Computed values

Q: What does PBEsol give for FeLa$_2$TiO$_6$ (P2$_1$/c)?
A: The V/N is 12.1 A^3/atom.

Task: estimate the r²SCAN result for Sc$_3$Zr$_2$TiCo$_6$ (Cmmm) (remark: doubtful).
Answer: density of states within about 0.4 eV of the Fermi energy 0.413 states/eV per atom, degree of spin polarisation around E$_F$ 49.12 %, largest normal-mode wavenumber at the simulation cell's Brillouin-zone center 286.9 cm⁻¹, largest atomic spin magnetic moment 1.280 μB and mixing enthalpy with respect to P4/mmm ScTiCo$_2$ and P4/mmm ScZrCo$_2$ 10.56 meV/atom

Task: estimate the PBEsol result for Ba4As2HBr (R-3m) (-1.5% biaxial strain in the (0001) plane) (remark: without LO-TO splitting).
Answer: ω$_{max}$(Γ) 581 cm⁻¹

Task: estimate the r²SCAN result for NbTaAl (Imma).
Answer: crystal density 9.470 g/cm^3, mean nearest-neighbour distance 2.774 Å, lattice constant a 5.211 Å, b lattice parameter 5.297 Å, length of lattice vector c 7.644 Å and Ta-site bond length averaged over the 6 nearest neighbours 2.660 Å

Task: estimate the r²SCAN result for Sr$_2$Na$_2$AsPO$_8$ (Amm2).
Answer: ε$_∞$ (isotropic average) 2.630 and direction-averaged n(0) 1.622

Task: estimate the MS0 result for Fe2P-type Pd$_2$Ge.
Answer: density of states within about 0.2 eV of the Fermi energy 0.233 states/eV per atom

Q: What does PBEsol give for Mo4SnPN2 (P-6m2) (remark: without LO-TO splitting)?
A: The ω$_{max}$(Γ) is 620 cm⁻¹.

Task: estimate the PET-OMat-S (machine-learned potential) result for LaNbGe (P4/nmm).
Answer: second-order elastic constant C$_{44}$ 18.83 GPa and ν$_{VRH}$ 0.356